Computed values

Task: estimate the LDA result for tetragonal (P42/nmc) HfO2 with Al on 3.12% of the cation sites and V on 3.12% of the cation sites (stress-free, one quasi-random Hf30AlVO64 cell) (remark: not checked against measurements; the tetragonal cell is distorted, and is tetragonal only on average).
Answer: smallest pseudocubic lattice constant 5.000 Å, bpc (apc ≤ bpc ≤ cpc) 5.003 Å and length of the longest pseudocubic cell edge 5.114 Å